{"compound": "hexagonal zinc sulfide (ZnS)", "space_group": "No. 186", "system": "brittle cleavage parallel to the (0001) crystallographic plane, wurtzite structure, cut between atomic planes 2.34 Å apart, with Zn outermost on one side and S on the other", "method": "r²SCAN", "remark": "may depend on the slab's thickness", "unrelaxed cleavage energy at full separation [J/m²]": 3.292}
{"compound": "aluminum nitride (AlN)", "space_group": "No. 186", "system": "ordered substitutional alloy with Bi occupying 1/8 of the N sites, wurtzite structure, neutral Al8N7Bi cell of symmetry P3m1, in shear on (10-10) along [-12-10], other stresses relaxed", "method": "r²SCAN", "volume strain εV under 1.4% applied shear strain [%]": 0.0, "volume strain εV under 3.5% applied shear strain [%]": 0.0, "volume strain εV under 7% applied shear strain [%]": -0.1, "volume strain εV under 10.5% applied shear strain [%]": -0.2, "volume strain εV under 12.2% applied shear strain [%]": -0.3, "volume strain εV under 14% applied shear strain [%]": -0.4}
{"compound": "amorphous In-Zn oxide (In:Zn = 1:2)", "system": "O atom (bonded to 4 In; 2.38 Å from the defect) at interstitial H (charge -1; as a hydroxyl; nearest metals In at 2.5 Å, In at 2.6 Å, In at 2.8 Å, In at 2.9 Å and In at 3.3 Å)", "method": "LAK on r2SCAN geometries", "remark": "such values missed their lab check; a learned potential made the glass; metals trap two of the electrons, and in HSE06 such forms are almost never as stable as charge +1; includes a lasting rearrangement of the glass", "¹⁷O quadrupolar coupling constant C_Q [MHz]": 1.67}
{"compound": "rutile SnO2", "space_group": "P42/mnm", "system": "In on Sn's site, charge 0, spin 1/2, about Cs symmetry, nucleus: Sn with 6 O at 2.04 to 2.07 Å, 4.74 Å from the atom with the most spin", "method": "PBEsol on HSE06 geometries", "remark": "the isotropic part lacks core polarization", "isotropic component of the tin-119 hyperfine tensor [MHz]": 27.4, "axial component b of the tin-119 hyperfine tensor (A∥ = A_iso + 2b) [MHz]": 0.35}
{"compound": "initially adsorbate-free Mo(110) slab with F added at an areal density of 1.2 nm⁻²", "system": "recoil ejection of Mo from the surface, kick along the outward normal to the Mo atom, which has 10 Mo-Mo and 1 Mo-F bonds to the surface and lies 1.48 Å below the highest atom, 0.84 nm² cell at 0 K, one trajectory after a recoil of 8.21 eV", "method": "r2SCAN molecular dynamics", "potential energy gain after 14.31 fs [eV]": 1.06, "potential energy gain after 26.78 fs [eV]": 2.15, "potential energy gain after 43.57 fs [eV]": 3.21, "potential energy gain after 62.48 fs [eV]": 4.54, "potential energy gain after 82.1 fs [eV]": 5.30, "potential energy gain after 108.25 fs [eV]": 6.37}
{"compound": "Bi_Ta in a-Cu₅₀Ta₅₀", "system": "mean over sites", "method": "PBEsol on r2SCAN geometries", "remark": "not checked against measurements; a learned potential made the glass; only 2 sites gave a value", "substitution energy relative to bulk Bi and bulk Ta [eV]": 1.15}
{"compound": "monoclinic IGZO (InGaZnO₄)", "space_group": "No. 10", "system": "missing gallium atom complexed with a hafnium atom occupying an indium lattice site, with its cations ordered, on the In site with 6 O neighbours at a mean 2.19 Å, net spin 0 μB at charge +2 and 1 μB at charge +1, in a metastable form at charge +2 and +1", "method": "HISS", "remark": "the same atoms are lower as another defect; the spin is unsure; may be a broken-symmetry spin state; an unsure charge correction", "generalized coordinate change ΔQ, charge states +2/+1 [amu^½ Å]": 3.95, "maximum ionic displacement between the +2 and +1 charge states [Å]": 0.28}
{"compound": "quartz-type germanium dioxide", "system": "missing oxygen atom complexed with a fluorine atom occupying an oxygen lattice site, charge 0, spin 1/2, about C1 symmetry, nucleus: Ge with 2 O at 1.78 to 1.79 Å, 2.77 Å from the atom with the most spin", "method": "HSE06", "remark": "this charge is never the stable one; the isotropic part lacks core polarization", "isotropic hyperfine coupling A_iso of the ⁷³Ge nucleus [MHz]": -481, "anisotropic ⁷³Ge hyperfine coupling constant b (A∥ = a + 2b) [MHz]": -12.1}
{"compound": "orthorhombic dimolybdenum carbide (Mo₂C)", "space_group": "No. 60", "system": "tin diffusion via vacancies, on Mo's site, paired with a vacancy of Mo, axes a < c < b", "method": "r²SCAN", "remark": "not checked against measurements; activation energies built on it missed their lab check", "migration barrier in all three dimensions [eV]": 3.89, "highest saddle-point energy for solute jumps, relative to the most stable solute–vacancy pair [eV]": 2.27}
{"compound": "(0001)-oriented β-Si₃N₄ covered by NH₂ and NH species at respective areal densities of 6.0 and 6.0 per nm²", "system": "etch step (*N)SiF3 + PF3(g) → *N(PF2) + SiF4(g) (PF3 breaking the last Si-N back bond; once the site has reacted with 2 HF), 1.50 nm² cell", "method": "HSE06-D3(BJ)//r2SCAN+rVV10", "calculated gap between the highest occupied and lowest unoccupied levels of the thin slab before reaction, including surface states [eV]": 4.48, "highest occupied level of the slab relative to the vacuum level before reaction [eV]": -5.32, "lowest unoccupied orbital energy of the initial slab on the absolute vacuum scale [eV]": -0.84, "calculated electronic band gap of the thin slab model at the end of the step, including surface states, with any evolved gas removed [eV]": 4.44, "E_HOMO of the reacted slab (E_vac = 0, any gas product removed) [eV]": -5.23, "vacuum-referenced energy of the slab's lowest unoccupied state after reaction and desorption of any volatile product [eV]": -0.78}
{"compound": "Ir in place of one N atom 4.3 Å below the TiN(100) surface", "method": "r2SCAN+rVV10 on rescaled rev-vdW-DF2 geometries", "remark": "the same calculation in rev-vdW-DF2 missed its lab check on pure metals", "substitution energy of Ir for N, Ir from solid Ir, N returned to gaseous NH₃ minus 3/2 H₂ [eV]": 7.28}
{"compound": "gaseous BHMe", "system": "name: hydrido(methyl)boron", "method": "binary-encounter-Bethe (BEB) theory on Hartree-Fock orbitals with an ωB97M-V threshold", "remark": "this method missed its lab check", "σ_max (total electron-impact ionization) [Å²]": 5.60}
{"compound": "rhombohedral yttrium oxyfluoride", "space_group": "No. 166", "system": "strontium atom occupying an yttrium lattice site", "method": "HSE06", "remark": "this charge state isn't settled", "minimum Sr–O interatomic distance in charge state +3 [Å]": 2.39, "displacement of Sr from the lattice site in charge state +3 [Å]": 0.15, "minimum Sr–O interatomic distance in charge state +2 [Å]": 2.37, "displacement of Sr from the lattice site in charge state +2 [Å]": 0.13, "minimum Sr–O interatomic distance in charge state +1 [Å]": 2.38, "displacement of Sr from the lattice site in charge state +1 [Å]": 0.08}
{"compound": "Si2CN4", "space_group": "Aea2", "system": "Nb on C's site", "method": "r²SCAN", "minimum Nb–N interatomic distance in charge state +2 [Å]": 1.77, "displacement of Nb from the lattice site in charge state +2 [Å]": 2.00, "minimum Nb–N interatomic distance in charge state +1 [Å]": 1.78, "displacement of Nb from the lattice site in charge state +1 [Å]": 1.20, "minimum Nb–N interatomic distance in charge state 0 [Å]": 1.81, "displacement of Nb from the lattice site in charge state 0 [Å]": 1.22}
{"compound": "a-GeS₂", "system": "one Kr atom", "method": "r2SCAN on r2SCAN+rVV10 geometries", "remark": "not checked against measurements; a learned potential made the glass; in some cells what the saddle joins is unconfirmed, or the barrier is only a lower bound for its path", "median of ETS − E_gas for permeation over 5 cells (TS: highest point of the easiest path through the glass, gas: free-gas reference state) [eV]": 0.95, "energy barrier for diffusion along the easiest path through the glass (highest point minus lowest-energy site, median of 5 supercells) [eV]": 1.02}
{"compound": "rock-salt MgO with 1 Zr for Mg and 2 Li for Mg in 16 formula units", "system": "lowest arrangement found, stress-free, space group Cm", "method": "HSE06 on r2SCAN+rVV10 geometries", "remark": "not checked against measurements", "calculated Eg [eV]": 6.44}
{"compound": "Si dangling bond with three N back-bonds plus an added F atom near the interface between Si₃N₄ and the polar faces of Al₀.₂₅Ga₀.₇₅N", "system": "1.0 Å into the amorphous Si3N4 from interface 2, the N face, (000-1), of Al0.25Ga0.75N against Si3N4", "method": "HSE06", "remark": "one site in one model; the site was built around H, so may be tight; a lower structure may be missing; not checked against measurements", "defect passivation energy with a reservoir of F₂ molecules and a mid-gap Fermi level in Al₀.₂₅Ga₀.₇₅N (negative for an exothermic reaction) [eV]": -4.44, "passivation energy ΔE_pass with HF as precursor and 1/2 H₂ as by-product (negative = exothermic), EF at midgap of Al₀.₂₅Ga₀.₇₅N [eV]": -1.53}
{"compound": "C", "space_group": "Fd-3m", "system": "B on C's site next to Mg on C's site, charge 0, Cs but nearly C3v symmetry", "method": "r²SCAN", "mean B–C distance (defect B to 3 C neighbours) [Å]": 1.514, "net μ_spin [Bohr magnetons]": 1}
{"compound": "H at an interstitial site in amorphous In-Ti oxide (In:Ti = 5:1 at. ratio)", "system": "charge 0, with H bonded to In at 2.05 Å, In at 2.29 Å, and 1.92 Å from the nearest O", "method": "r²SCAN", "remark": "a learned potential made the glass", "Bader charge of the hydrogen atom [e]": -0.13}
{"compound": "HfO₂(1̄11) (monoclinic, hydroxylated, 2.3 terminal OH nm⁻² + 2.3 bridging OH nm⁻²)", "system": "surface Hf atom (bonded to 6 O, and to N of the adsorbate; 1.5 Å below the adsorbate-free surface's top heavy atom) beside the adsorbed product of the step O-Ta(NtBu)(NEt2)2* + H2O → O-Ta(NtBu)(NEt2)(OH)* + HNEt2 (earlier: Ta(NtBu)(NEt2)3 binds at O-H and loses NEt2 as HNEt2), coverage 0.76 per nm²", "method": "HSE06 ΔSCF on r2SCAN+rVV10 geometries", "remark": "its lab check passed, but had no case like this; its calibration, in a metal, may not carry over; the product may have lower forms; less sure for a transition metal in a compound", "BE(Hf 4f7/2) relative to E_vac of the surface prior to adsorption (single-line experimental calibration) [eV]": 21.22}
{"compound": "vacant O site near the amorphous HfO₂/monolayer WS₂ interface", "system": "3.2 Å into the amorphous HfO2 from interface 1, total charge 0, reaction: among the atoms of the O vacancy + H2, a step that breaks Hf-H and forms Hf-H", "method": "HISS", "remark": "one path at one site in one model; not checked against measurements", "energy of the final state with respect to the neutral site plus free H₂ [eV]": -1.73}
{"compound": "amorphous InGaZnO_x (In/Ga/Zn molar ratio 1/2/1)", "system": "O atom (neighbours Ga at 1.85 Å (which has 4 O), Ga at 1.86 Å (4 O), Zn at 2.03 Å (4 O); 3.43 Å from the defect) at an O vacancy (charge 0; the missing O was bonded to 1 In, 1 Ga and 1 Zn; nearest metals In at 1.3 Å, Ga at 1.7 Å, Zn at 3.2 Å, In at 3.4 Å and Zn at 3.5 Å), 1 eV broadening, energy scale calibrated to ZnO's measured peak", "method": "r2SCAN with a full core hole", "remark": "not checked against measurements; a learned potential made the glass; includes a lasting rearrangement of the glass", "peak absorption cross section at the oxygen K edge (1st peak out of 2) [Mb]": 1.29, "O K-edge XAS peak cross-section (peak 2 of 2) [Mb]": 0.90}
{"compound": "rutile TiO2", "space_group": "P42/mnm", "system": "Ta on Ti's site, charge 0, spin 1/2, about C2v symmetry, nucleus: Ta with 6 O at 1.96 to 1.99 Å, part of the defect, 8.86 Å from the atom with the most spin", "method": "PBEsol on HSE06 geometries", "remark": "transition-metal guests' couplings missed their lab check; the defect's images may have set the spin's place; the isotropic part lacks core polarization", "A_dip(¹⁸¹Ta) (A∥ = A_iso + 2A_dip) [MHz]": 0.29}
{"compound": "β-Ga2O3", "space_group": "C2/m", "system": "Ge on Ga's site next to Zn on Ga's site, charge +1, spin 1/2, on the Ga site with 4 O at a mean 1.84 Å and the Ga site with 4 O at a mean 1.84 Å, about C1 symmetry, nucleus: Zn with 4 O at 1.87 to 2.01 Å, part of the defect, 2.01 Å from the atom with the most spin", "method": "DD-PBE0 on HSE06 geometries", "remark": "the isotropic part lacks core polarization", "isotropic hyperfine coupling constant of ⁶⁷Zn [MHz]": -12.3, "Zn-67 anisotropic HFCC A_dip (A∥ = A_iso + 2A_dip) [MHz]": -1.25}
{"compound": "amorphous In-Zn-O with In:Zn = 2:1", "system": "O atom (neighbours In at 2.04 Å (which has 4 O), In at 2.10 Å (5 O), In at 2.34 Å (5 O), In at 2.47 Å (6 O); 2.39 Å from the defect) at an O vacancy (charge +2; the missing O was bonded to 3 In and 1 Zn; nearest metals In at 2.3 Å, In at 2.3 Å, In at 2.6 Å, Zn at 2.7 Å and In at 3.3 Å), 1 eV broadening, energy scale calibrated to ZnO's measured peak", "method": "r2SCAN with half a core hole", "remark": "not checked against measurements; a learned potential made the glass; includes a lasting rearrangement of the glass", "peak absorption cross section at the oxygen K edge (1st peak out of 2) [Mb]": 1.38, "O K-edge XAS peak cross-section (peak 2 of 2) [Mb]": 0.83}
{"compound": "bare Pt(111) surface", "system": "C atom (in C2H5Al; bonded to 2 H, C and Al) of reacted AlEt3 (split into C2H5Al (on Pt) and 2 × C2H5 (on Pt)), coverage 0.94 per nm²", "method": "PBEsol ΔSCF on r2SCAN+rVV10 geometries", "remark": "its lab check passed, but had no case like this; other products may be lower", "C 1s core-level binding energy relative to EF (calibrated against one experimental peak) [eV]": 283.45}
{"compound": "C_Se + V_Se pair on opposite faces of a free-standing 2H-MoSe₂ monolayer", "method": "rev-vdW-DF2", "remark": "not checked against measurements", "association energy (energy released on pairing) for neutral defects [eV]": 1.17}
{"compound": "gaseous In(NH2)(NHtBu)2", "system": "name: amidobis(tert-butylamido)indium", "method": "ωB97M-V//ωB97X-D3(BJ)", "positive-ion energy change on relaxing from the neutral's geometry [eV]": -0.55}
{"compound": "C diffusion along the Σ19 (331)[1-10] symmetric tilt grain boundary in fcc Cu", "method": "r²SCAN", "remark": "this method missed its lab check", "solute segregation energy from the preferred site in bulk copper (negative for binding) [eV]": -0.95}
{"compound": "amorphous In₂O₃", "system": "In atom (bonded to 5 O; 3.40 Å from the defect) at interstitial H (charge -1; as a hydroxyl; nearest metals In at 2.5 Å, In at 2.6 Å, In at 2.8 Å, In at 2.8 Å and In at 3.0 Å)", "method": "r²SCAN", "remark": "such values missed their lab check, which had only other elements; a learned potential made the glass; it may ionize in a larger cell; metals trap two of the electrons, and in HSE06 such forms are almost never as stable as charge +1; includes a lasting rearrangement of the glass", "¹¹⁵In NMR quadrupolar coupling parameter C_Q [MHz]": 145, "EFG tensor asymmetry": 0.26}
{"compound": "AlH₃F* dissociation to AlH₂F* + H* on the (110) face of Al-terminated D0₂₃ (ZrAl3-type) ZrAl₃", "method": "rev-vdW-DF2", "remark": "this method puts whole depositions too far uphill", "reaction energy for separately adsorbed reactants and products [eV]": -0.28}
{"compound": "Si(NH₂)₃–NHBH₂ + H2O (aqueous Si–N cleavage assisted by H₃PO₄, SiBN cluster model)", "system": "3 further explicit waters, etchant at 1 mol/L, associative path", "method": "ωB97M-V/C-PCM//B3LYP-D4", "remark": "this method missed its lab check", "Gibbs free energy of association of the separated reactants into the reactant complex at 25 °C [kJ/mol]": -2.1, "ΔG‡(TS1) vs. separated reactants (Si–O formation, 25 °C) [kJ/mol]": 24.2, "ΔG of the first intermediate (adduct) vs. separated reactants at 25 °C [kJ/mol]": -0.7, "free energy of the second transition state (2 hydrogen transfers) with respect to the isolated reactants at 25 °C [kJ/mol]": -2.5, "relative Gibbs energy of the adduct INT2 (25 °C, separated reactants as zero) [kJ/mol]": -48.3, "Gibbs free energy of the third intermediate (adduct) relative to the separated reactants at 25 °C [kJ/mol]": -22.6}